Task: estimate the LDA result for AgCrSeTe [R3m] (-1.5% biaxial strain in the (0001) plane).
Answer: magnetic moment per atom 0.75 Bohr magnetons per atom

Task: estimate the LDA (VWN) result for SnPbCd [#69].
Answer: density of states within about 0.2 eV of the Fermi energy 0.445 states/eV per atom

Task: estimate the MACE-MPA-0 (machine-learned potential) result for Al2GaBP4 [#25].
Answer: atomic volume 18.4 Å³ per atom

Q: What does r2SCAN give for ZnCdMgTe3 [#156]?
A: The E_f is -0.71 eV atom⁻¹.

Task: estimate the MACE-MPA-0 (machine-learned potential) result for ordered Cd0.25Zn0.75S0.5Te0.5 [#115].
Answer: atomic volume 26.2 Å³ per atom

Q: What does HSE06@PBE give for zhangpeishanite (BaFCl) (at 1 GPa)?
A: The calculated E_gap is 6.84 eV.

Task: estimate the PBE result for Bi2O2Te (bismuth oxytelluride) [#139].
Answer: atomic volume 21.3 Å³ per atom

Task: estimate the LDA result for AlInAu2Sb4 [P222] (on the lattice of AlInGa2Sb4).
Answer: density of states within about 0.2 eV of the Fermi energy 0.519 states/eV per atom